First-principles data

[BLYP] BaPtZn2Si (I4mm): density of states N(E) averaged over approximately E_F ± 0.2 eV = 0.425 states/eV per atom
[PBEsol] YTi2N3 (I4/mmm), on the lattice of YZr2N3: density of states N(E) averaged over approximately E_F ± 0.2 eV = 0.453 states/eV per atom
[r2SCAN+D3(BJ)] Ba2SrRuO6 (I4/m) (remark: not the ground state): density of states N(E) averaged over approximately E_F ± 0.2 eV = 0.475 states/eV per atom, spin polarisation of the electronic states near the Fermi level = 100 %, highest spin moment of any atom = 1.206 μ_B
[PBEsol+SOC] HfAgCu (I4mm): density of states N(E) averaged over approximately E_F ± 0.2 eV = 0.576 states/eV per atom